Calculated properties

Compound, Space group, Functional, Remark, Mixing energy relative to NaCl and NaF in the Fm-3m structure [meV atom⁻¹]
cubic Cl1 F3 Na4, Pm-3m, PBE, doubtful: the cell and its end members may not have kept one structure, 112.6
Na2ClF, P4/mmm, PBE+D3(BJ), doubtful: the cell and its end members may not have kept one structure, 131.1
cubic Cl3 F1 Na4, Pm-3m, LDA, doubtful: it includes the strain energy of another functional's geometry, 92.22